monoclinic HfO2 in P21/c, C on O's site next to La on Hf's site, charge +3, at a 3-fold site of O, C1 symmetry, local vibrational mode: the 2nd highest of 3, mainly a stretch of O-C; r²SCAN (remark: its lab check passed, but had no case like this); harmonic wavenumber 1187 cm-1; harmonic wavenumber (¹³C in place of ¹²C at the defect's C) 1156 cm-1; harmonic wavenumber (¹⁸O in place of ¹⁶O at an O 1.32 Å from the defect's C) 1168 cm-1
O vacancy near the interface of SiO2 on a Si0.75Ge0.25(110) layer strained to the Si lattice, 5.1 Å into the amorphous SiO2 from interface 1, at a site bonded to 2 Si, Fermi level at the VBM of Si0.75Ge0.25, against O2 molecules; HSE (remark: one site in one model; its rebonding leaves an atom further out short of a bond; the defect moves or rebonds away from this site; not converged with the cell's size; not checked against measurements); formation energy (charge +2) 6.61 eV
lone lead adatom on a hexagonal BN monolayer; GGA-PBEsol (remark: the same calculation in r2SCAN+rVV10 missed its lab check on barriers); hopping diffusion barrier in the easiest direction 0.217 eV
reaction of SiCl2I2 with HI to form SiClI3 and HCl in the gas phase; PW6B95-D3(BJ)//ωB97X-D3(BJ); reaction enthalpy at 298 K 12.5 kJ/mol
H2O* dissociating to OH* + H* on Ru(10-15) at 2.4 Me-amd/nm², 1.69 nm² cell, Me-amd: N,N'-dimethylacetamidinate; rev-vdW-DF2 (remark: this method missed its lab check on clean surfaces' barriers); activation barrier from the adsorbed reactant 0.64 eV; reverse activation barrier from the separately adsorbed products 1.33 eV
amorphous Ga2O3, Ga atom (bonded to 5 O; 2.64 Å from the defect) (the higher in coupling of 2 such) at an O vacancy holding two H (charge +2; as one H on metal and a hydroxyl; the missing O was bonded to 3 Ga; nearest metals Ga at 1.7 Å, Ga at 2.1 Å, Ga at 2.9 Å, Ga at 3.3 Å and Ga at 3.4 Å); HSE06 on r2SCAN geometries (remark: such values missed their lab check; a learned potential made the glass); quadrupole coupling C_Q of ⁷¹Ga -13.7 MHz
H-terminated Ge(001)-(2×1), reaction Ga(CH3)3(g) + H* → Ga(CH3)2* + CH4(g) (exchange with a surface group; the two bonds swap partners) at a surface Ge atom, 2.56 nm² cell; transition-state theory on ωB97M-V//r2SCAN+rVV10 (remark: not checked against measurements); log10 of the rate of crossing the barrier in s⁻¹ (from the gas at 1 Torr, per free site, 300 °C) -5.9; log10 of the rate of crossing the barrier in s⁻¹ (from the gas at 1 Torr, per free site, 400 °C) -4.9; log10 of the rate of crossing the barrier in s⁻¹ (from the gas at 1 Torr, per free site, 500 °C) -4.1; log10 of the rate constant of crossing the barrier in s⁻¹ (from the adsorbed state, 300 °C) 1.5; log10 of the rate constant of crossing the barrier in s⁻¹ (from the adsorbed state, 400 °C) 3.0; log10 of the rate constant of crossing the barrier in s⁻¹ (from the adsorbed state, 500 °C) 4.2
Ge–O bond cleavage in Ge(OH)3-OH via acid hydrolysis with H3O⁺ in water, 3 further explicit waters, etchant at 1 mol/L, associative path; ωB97M-V/SMD//B3LYP-D4 (remark: this method missed its lab check; the change with temperature is unreliable; probably too high, as the hydronium must stay beside the bond); Gibbs energy barrier at 80 °C (largest rise from the reactants or any minimum reached first) 57.5 kJ/mol; log10 of the Eyring rate per bond in s⁻¹ (80 °C, 1 mol/L of etchant) 4.4; Gibbs energy barrier at 160 °C (largest rise from the reactants or any minimum reached first) 74.4 kJ/mol; log10 of the Eyring rate per bond in s⁻¹ (160 °C, 1 mol/L of etchant) 4.0
a-GaZnO (Ga:Zn = 5:1), Ga atom (bonded to 4 O; 3.95 Å from the defect) at interstitial H (charge +1; as a hydroxyl; nearest metals Ga at 2.4 Å, Ga at 2.4 Å, Ga at 2.5 Å, Ga at 2.9 Å and Zn at 3.1 Å); LAK on r2SCAN geometries (remark: such values missed their lab check; a learned potential made the glass); quadrupole coupling C_Q of ⁷¹Ga -20.6 MHz
a-InGaZnO (In:Ga:Zn = 2:1:3), 12 O atoms (those within 4 Å of the defect) at interstitial H (charge -1; as H on metal; nearest metals In at 1.8 Å, Ga at 1.9 Å, Zn at 2.5 Å, Zn at 3.2 Å and In at 3.3 Å); r²SCAN (remark: not checked against measurements; a learned potential made the glass; usually not the lowest form at this charge; includes a lasting rearrangement of the glass; without the cell's charged background, about 0.2 eV higher per unit of positive charge); mean initial-state O 1s binding-energy shift (relative to the same atoms without the defect) -0.11 eV
stibnite antimony trisulfide, Pd dopant on a Sb site, on the 4c site with 5 S neighbours at a mean 2.70 Å; DD-RSH-CAM; distance from the Pd atom to its nearest neighbour, S (charge -3) 2.29 Å; displacement of the Pd atom from the lattice site (charge -3) 1.49 Å
dangling bond on an As atom bonded to two Ga and one As, near the interface of Al2O3 deposited on the As-terminated GaAs(001) surface, 1.2 Å into the GaAs from interface 1, the upper As-terminated (001) face of GaAs against Al2O3, total charge -1, reaction: As-H + H in a bond of the channel → bare As + H2; r²SCAN (remark: one path at one site in one model; the bonds that change differ from those named; only H's modes are counted, with one too many at the saddle; not checked against measurements); zero-point correction to the forward barrier (with hydrogen) -0.031 eV; zero-point correction to the forward barrier (with deuterium) -0.022 eV; zero-point correction to the reverse barrier (with hydrogen) -0.050 eV; zero-point correction to the reverse barrier (with deuterium) -0.035 eV; zero-point correction to the reaction energy (with hydrogen) 0.019 eV; zero-point correction to the reaction energy (with deuterium) 0.014 eV